Within hybrid DFT (HSE06), ZrV2CN2 (Imm2, No. 44) (remark: doubtful: it includes the strain energy of another functional's geometry) is found to have an E_form of -1.01 eV atom⁻¹. the yttrium indium gallium nitride YIn3GaN5 (R3m, No. 160) was studied in PET-OMat-S (machine-learned potential), where its E_form equals -0.32 eV atom⁻¹. Within AM05, PtCu2In intermetallic (I-4m2, No. 119) is found to have an E_form of -0.19 eV atom⁻¹. In3Al4P4Bi3 (R3m, No. 160) was studied in rMS-RPBEl (remark: doubtful: it includes the strain energy of another functional's geometry), where its E_form equals -0.17 eV atom⁻¹. Au2InZn3 intermetallic (P-4m2, No. 115) was studied in DFT (r2SCAN), where its E_form equals -0.18 eV atom⁻¹. cadmium nitride (C2/m, No. 12) was studied in optB88-vdW (remark: doubtful: it includes the strain energy of another functional's geometry), where its E_form equals 0.44 eV atom⁻¹. Experiment gives Cd3N2 (Ia-3) a formation enthalpy of 162 kJ/mol (298 K). Within hybrid DFT (HSE06), MgCdSi2Sb3As (P1, No. 1) is found to have an E_form of -0.11 eV atom⁻¹. Within DFT (PBEsol), Zn7S2Te5 (R3m, No. 160) is found to have an E_form of -0.46 eV atom⁻¹. YAu2Ga2 intermetallic (I4/mmm, No. 139) was studied in MS-B86bl, where its E_form equals -0.72 eV atom⁻¹. Within DFT (PBEsol), TiMnAlGa (I4/mmm) is found to have an E_form of -0.32 eV atom⁻¹. Zn3TeO2 (Cmc21) was studied in DFT (r2SCAN), where its E_form equals -1.12 eV atom⁻¹. L12 TiIr3 was studied in DFT (LDA), where its E_form equals -0.74 eV atom⁻¹. Within DFT (r2SCAN), ZnAl2GeO6 (R3, No. 146) is found to have an E_form of -2.51 eV atom⁻¹. Cd2Si2PSbAs2 (C2, No. 5) was studied in vdW-DF-cx (remark: doubtful: it includes the strain energy of another functional's geometry), where its E_form equals -0.04 eV atom⁻¹. the calcium aluminum telluride CaAl2Te4 (P4/nbm, No. 125) was studied in DFT (PBEsol), where its E_form equals -0.76 eV atom⁻¹. Within PET-OMat-S (machine-learned potential), the mercury magnesium zinc selenide Hg3Mg2Zn2Se7 (P1, No. 1) is found to have an E_form of -0.63 eV atom⁻¹.